Simulation summary

DFT-r2SCAN run on In2PtLa in Cmcm, no. 63 finished: principal EFG component V_zz at the La site = 11.1 ×10²¹ V/m², EFG asymmetry parameter η at the La site = 0.24, La quadrupolar coupling magnitude = 55.4 MHz, position of the highest-frequency peak in the lanthanum NQR spectrum = 11.8 MHz
DFT-r2SCAN run on EuRb2P2O7 in C2/c, no. 15 finished: magnetic moment on the europium atom = 6.76 Bohr magnetons
DFT-r2SCAN run on Ru2USi2 in I4/mmm, no. 139 finished: shear modulus G = 92.4 GPa, Young's modulus E = 234 GPa, Poisson's ratio (μ) = 0.27, density = 9.95 g cm⁻³, bulk modulus = 168 GPa, A_U = 0.36 [measured: density = 10.1 g/cm³ (body-centred tetragonal), bulk modulus = 137 GPa (fct, adiabatic, approximate)]
DFT-r2SCAN run on Pd17Se15 in Pm-3m finished: plasma energy = 1.47 eV, RMS Fermi velocity = 1.97 ×10⁵ m/s, bulk resistivity × electron mean free path = 52.6 ×10⁻¹⁶ Ω m²
DFT-r2SCAN run on CrTaB3 in Cmcm, no. 63 (remark: metallic, and in good metals electrons carry most of the heat) finished: ratio of bulk to shear moduli (K/G) = 1.14, P-wave velocity V_P = 7.60 km s⁻¹, shear-wave speed c_s = 4.83 km s⁻¹, average elastic wave velocity v_m = 5.31 km s⁻¹, Debye temp. = 760 K, κ_ph,min = 2.2 W/(m K)
r2SCAN+rVV10 run on C10H10ClCrNO3 in P-1 finished: C24 = 1.3 GPa, C25 = 3.1 GPa, C26 = -0.5 GPa, C34 = -5.5 GPa, C35 = -7.6 GPa, C36 = 0.8 GPa
DFT-r2SCAN run on Ag2V2O7 in C2/m finished: largest spin magnetic moment in an atom-centered sphere = 0.35 Bohr magnetons
DFT-r2SCAN run on Ni5Y2C3 in P4/mbm, no. 127 finished: R at λ = 450 nm = 40 %, R at λ = 550 nm = 44 %, R at λ = 633 nm = 51 %, R at λ = 650 nm = 53 %